Within HSE06 with spin-orbit coupling where it matters, over all directions, rhombohedral Bi2Te3 (space group R-3m) is found to have a mean electron effective mass of 0.16 m_e. In the lab, it shows an electron mass of 0.58 m_e (tetradymite, density-of-states).
Within HSE06 with spin-orbit coupling where it matters, over all directions, Y₂ZnGaSiAsO₂ (space group R3m) is found to have a mean electron effective mass of 0.38 m_e.
LiGa₂SbTe₂ (space group I4̄m2) was studied in r2SCAN+rVV10, without spin-orbit coupling, over all directions, where its mean electron effective mass equals 0.12 m_e.
Within HSE06 with spin-orbit coupling where it matters, over all directions, MnAlSi (space group P4/nmm) is found to have a mean electron effective mass of 1.51 m_e.
ZnBe₂Te₃ (space group P6₃mc) was studied in r2SCAN, without spin-orbit coupling, where its mean electron effective mass equals 0.46 m_e.
Within r2SCAN, without spin-orbit coupling, over all directions, Li₄TeO₅ (space group I4/m) is found to have a mean electron effective mass of 0.74 m_e.
Within HSE06 with spin-orbit coupling where it matters, over all directions, ZnSnN₂ (space group P4̄m2) is found to have a mean electron effective mass of 0.12 m_e.
Tl2ICl (space group I-4m2) (carriers: electrons) was studied in HSE06 with spin-orbit coupling where it matters, over all directions, where its mean electron effective mass equals 0.37 m_e.